Computed values

At the DFT-PBEsol level, the point defect W_La in rhombohedral LaCuO3 (lanthanum copper oxide) [No. 167] (substitution level 1/8) (remark: doubtful) shows a substitution energy of 2.84 eV.
At the DFT-HSE06 level, the point defect Ge_Pd in L12 PdCu3 [No. 221] (substitution level 1/8) shows a substitution energy of 0.34 eV.
According to r2SCAN+SOC, the point defect Cu_Zn in cubic intermetallic ScAuZnIn [No. 216] (substitution level 1/8) (remark: doubtful: it includes the strain energy of another functional's geometry) has a substitution energy of -0.19 eV.
At the r2SCAN+SOC level, the point defect Pt_Cu in tetragonal Nb4CuSi (niobium copper silicide) [No. 124] (substitution level 1/4) shows a substitution energy of -1.53 eV.
At the DFT-r2SCAN level, the point defect Pb_Ga (site 2 of 3) in orthorhombic intermetallic Mg2NiGa8 [No. 65] (substitution level 1/24) shows a substitution energy of 0.74 eV.
According to r2SCAN+rVV10+SOC, the point defect In_Mg in tetragonal intermetallic CsMg4Bi3 [No. 123] (substitution level 1/16) (remark: doubtful: the k-mesh, or the interpolation on it, may be too coarse) has a substitution energy of 1.01 eV.
According to DFT-HSE06, the point defect Zn_Mg in tetragonal intermetallic Mg2YPd5 [No. 139] (substitution level 1/8) (remark: doubtful: it includes the strain energy of another functional's geometry) has a substitution energy of 0.17 eV.
According to DFT-PBEsol, the point defect Ir_In in φ-AgIn2 [No. 140] (substitution level 1/16) has a substitution energy of 0.92 eV.
At the PET-MAD-S 1.6 (machine-learned potential) level, the point defect Cd_Zn in tetragonal intermetallic Pd9Cu2Zn [No. 123] (substitution level 1/4) shows a substitution energy of 0.35 eV.
At the TPSS level, the point defect Ge_Si (site 5 of 5) in monoclinic Ti3Si5C8 [No. 8] (substitution level 1/10) (remark: doubtful: it includes the strain energy of another functional's geometry) shows a substitution energy of 1.49 eV.
At the DFT-r2SCAN level, the point defect Si_In (site 2 of 2) in tetragonal intermetallic AuAg15In4 [No. 123] (substitution level 1/8) (remark: doubtful) shows a substitution energy of 1.17 eV.
According to SOGGA, the point defect Cu_Mg (next to 1 Mg, 3 Ru and 12 Zn) in trigonal intermetallic Mg3RuZn8 [No. 156] (substitution level 1/9) has a substitution energy of 0.98 eV.
According to DFT-HSE06, the point defect Sb_Hf in hexagonal Hf2S (hafnium sulfide) [No. 194] (substitution level 1/16) has a substitution energy of 1.74 eV.
At the DFT-PBEsol level, the point defect Br_Te in rock salt GaTe [No. 225] (substitution level 1/27) shows a substitution energy of -0.38 eV.
According to r2SCAN+rVV10, Br substituting for Se (site 2 of 2) in Pb3SSeTe [P3m1] (1 in 6) has a substitution energy of -0.02 eV.
According to r2SCAN+D3(BJ)-ATM, the point defect As_S in tetragonal Be2Zn3SSe4 [No. 119] (substitution level 1/5) (remark: doubtful: it includes the strain energy of another functional's geometry) has a substitution energy of 2.80 eV.